DFT results

| Compound | Space group | Case | Method | Remark | Result |
|---|---|---|---|---|---|
| Cd4HgS4Se | Cm | (010) surface, 6.2 Å film | HSE06 hybrid DFT | - | mean distance to the closest neighbouring atom 2.500 Å; slab thickness between the outermost nuclei 4.653 Å; separation of the closest pair of atoms 2.459 Å |
| MnPd2Sn | Fm-3m | (110) surface, 6.7 Å film | r2SCAN meta-GGA | - | mean distance to the closest neighbouring atom 2.701 Å; slab thickness between the outermost nuclei 4.791 Å; separation of the closest pair of atoms 2.637 Å |
| MgPd3Cu2(10-10) | P-3m1, No. 164 | 11.1 Å film | r2SCAN meta-GGA | - | mean distance to the closest neighbouring atom 2.557 Å; slab thickness between the outermost nuclei 9.678 Å; separation of the closest pair of atoms 2.512 Å |
| La5GaSe4 | I4/m | (100) surface, 4.8 Å film | r2SCAN meta-GGA | - | mean distance to the closest neighbouring atom 2.957 Å; slab thickness between the outermost nuclei 4.342 Å; separation of the closest pair of atoms 2.885 Å |
| RhAuCuZn | F-43m | (110) surface, 8.5 Å film | r2SCAN meta-GGA | - | mean distance to the closest neighbouring atom 2.578 Å; slab thickness between the outermost nuclei 6.671 Å; separation of the closest pair of atoms 2.544 Å |
| VPtB(0 0 1) | Cmcm, No. 63 | 7.3 Å film | r2SCAN meta-GGA | - | mean distance to the closest neighbouring atom 2.062 Å; slab thickness between the outermost nuclei 5.859 Å; separation of the closest pair of atoms 1.739 Å |
| FeBi2SnO6(0 1 0) | P2_1/c, No. 14 | 6.0 Å film | HSE06 hybrid DFT | - | mean distance to the closest neighbouring atom 2.033 Å; slab thickness between the outermost nuclei 4.976 Å; separation of the closest pair of atoms 1.966 Å |
| Cd3Zn2SeTe4 | Imm2 | (100) surface, 8.8 Å film | HSE06 hybrid DFT | - | mean distance to the closest neighbouring atom 2.641 Å; slab thickness between the outermost nuclei 7.853 Å; separation of the closest pair of atoms 2.419 Å |
| CrNiP(0 1 0) | Pnma, No. 62 | 5.2 Å film | DFT (PBEsol) | not the ground state | mean distance to the closest neighbouring atom 2.238 Å; slab thickness between the outermost nuclei 3.628 Å; separation of the closest pair of atoms 2.168 Å |
| Yb2Pd3Ir | R-3m, No. 166 | - | r2SCAN meta-GGA | doubtful: two programs disagree under PBEsol | mean distance to the closest neighbouring atom 2.806 Å; cell parameter a 5.314 Å; lattice parameter c 13.07 Å; mean Ir–neighbor distance (6 nearest neighbors) 2.665 Å; mean Pd–neighbor distance (6 nearest neighbors) 2.659 Å |
| ThAsS(1 0 0) | P4/nmm, No. 129 | 4.0 Å film | r2SCAN meta-GGA | - | mean distance to the closest neighbouring atom 2.833 Å; slab thickness between the outermost nuclei 2.877 Å; separation of the closest pair of atoms 2.773 Å |
| TiPtSi2(1 0 0) | Pmn2_1, No. 31 | 4.0 Å film | r2SCAN meta-GGA | - | mean distance to the closest neighbouring atom 2.446 Å; slab thickness between the outermost nuclei 2.282 Å; separation of the closest pair of atoms 2.408 Å |
| Nb4SnSe8(0 0 1) | F-43m, No. 216 | 15.8 Å film | r2SCAN meta-GGA | - | mean distance to the closest neighbouring atom 2.541 Å; slab thickness between the outermost nuclei 13.78 Å; separation of the closest pair of atoms 2.455 Å |
| NaZrS2(11-20) | R-3m, No. 166 | 3.6 Å film | r2SCAN meta-GGA | - | mean distance to the closest neighbouring atom 2.556 Å; slab thickness between the outermost nuclei 2.277 Å; separation of the closest pair of atoms 2.466 Å |
| Nb5W3(1 1 0) | P4/mmm, No. 123 | 4.5 Å film | r2SCAN meta-GGA | - | mean distance to the closest neighbouring atom 2.623 Å; slab thickness between the outermost nuclei 2.268 Å; separation of the closest pair of atoms 2.617 Å |
| Ca6IrAg5(1 0 0) | Cmmm, No. 65 | 7.6 Å film | r2SCAN meta-GGA | - | mean distance to the closest neighbouring atom 2.976 Å; slab thickness between the outermost nuclei 5.438 Å; separation of the closest pair of atoms 2.821 Å |
| MnP-type PtSi(0 0 1) | - | 5.9 Å film | r2SCAN meta-GGA | - | mean distance to the closest neighbouring atom 2.399 Å; slab thickness between the outermost nuclei 4.878 Å; separation of the closest pair of atoms 2.376 Å |
| Al2MoO6(1 0 0) | P4_2/mnm, No. 136 | 6.7 Å film | HSE06 hybrid DFT | - | mean distance to the closest neighbouring atom 1.813 Å; slab thickness between the outermost nuclei 6.411 Å; separation of the closest pair of atoms 1.739 Å |
| ScSbSe | - | (110)-oriented slab, about 11 Å thick (on the ordered crystal's own axes), with In for the outermost Sc | DFT (PBEsol) | - | mean distance to the closest neighbouring atom 2.741 Å; thickness d from the bottommost to the topmost atom 8.411 Å; shortest interatomic distance between a substituted site and the remainder of the film 2.679 Å |
| Gd2CCl(11-20) | R-3m, No. 166 | 7.3 Å film | DFT (PBEsol) | - | mean distance to the closest neighbouring atom 2.449 Å; slab thickness between the outermost nuclei 5.531 Å; separation of the closest pair of atoms 2.272 Å |
| Rh3Pt(1 0 0) | I4/mmm, No. 139 | 5.7 Å film | r2SCAN meta-GGA | - | mean distance to the closest neighbouring atom 2.652 Å; slab thickness between the outermost nuclei 3.701 Å; separation of the closest pair of atoms 2.645 Å |
| Sc4RhPd2Ga(10-10) | R-3m, No. 166 | 5.3 Å film | r2SCAN meta-GGA | - | mean distance to the closest neighbouring atom 2.653 Å; slab thickness between the outermost nuclei 4.207 Å; separation of the closest pair of atoms 2.529 Å |
| MgSc4Ag5 | P4/mmm | (101) surface, 9.8 Å film | r2SCAN meta-GGA | - | mean distance to the closest neighbouring atom 2.873 Å; slab thickness between the outermost nuclei 9.157 Å; separation of the closest pair of atoms 2.820 Å |
| Sc6As2S(1 1 0) | C2/m, No. 12 | 7.0 Å film | r2SCAN meta-GGA | - | mean distance to the closest neighbouring atom 2.616 Å; slab thickness between the outermost nuclei 5.908 Å; separation of the closest pair of atoms 2.467 Å |
| V2AlC(11-20) | R3m, No. 160 | 7.2 Å film | r2SCAN meta-GGA | - | mean distance to the closest neighbouring atom 2.115 Å; slab thickness between the outermost nuclei 5.886 Å; separation of the closest pair of atoms 1.897 Å |
| Al6AsSb5(1 0 0) | C2, No. 5 | 6.4 Å film | HSE06 hybrid DFT | - | mean distance to the closest neighbouring atom 2.584 Å; slab thickness between the outermost nuclei 4.792 Å; separation of the closest pair of atoms 2.478 Å |
| BaV2O6(0 1 0) | P2_1/c, No. 14 | 5.3 Å film | r2SCAN meta-GGA | - | mean distance to the closest neighbouring atom 1.778 Å; slab thickness between the outermost nuclei 5.319 Å; separation of the closest pair of atoms 1.623 Å |
| Zr4AuAg | P4/mmm | (101) surface, 12.5 Å film | r2SCAN meta-GGA | - | mean distance to the closest neighbouring atom 2.968 Å; slab thickness between the outermost nuclei 11.23 Å; separation of the closest pair of atoms 2.913 Å |
| Pt4AuCu | P4/mmm | (101) surface, 10.7 Å film | r2SCAN meta-GGA | - | mean distance to the closest neighbouring atom 2.629 Å; slab thickness between the outermost nuclei 9.646 Å; separation of the closest pair of atoms 2.560 Å |
| Sr3AsSb(1 0 0) | Pmmn, No. 59 | 7.1 Å film | HSE06 hybrid DFT | - | mean distance to the closest neighbouring atom 3.134 Å; slab thickness between the outermost nuclei 6.411 Å; separation of the closest pair of atoms 3.037 Å |
| NaYSSe(11-20) | R3m, No. 160 | 4.0 Å film | HSE06 hybrid DFT | - | mean distance to the closest neighbouring atom 2.639 Å; slab thickness between the outermost nuclei 2.481 Å; separation of the closest pair of atoms 2.553 Å |
| Co2AgSn4(0001) | R-3m, No. 166 | 9.0 Å film | r2SCAN meta-GGA | - | mean distance to the closest neighbouring atom 2.601 Å; slab thickness between the outermost nuclei 7.184 Å; separation of the closest pair of atoms 2.576 Å |